DFT results

| compound | symmetry | functional | remark | direction-averaged hole mass mh (harmonic mean) [m0] |
|---|---|---|---|---|
| MgZnTl2F6 | Fm-3m | r2SCAN | doubtful | 1.724 |
| rhombohedral LiFeZrSnO6 | R3 | r2SCAN | not the ground state; doubtful | 2.484 |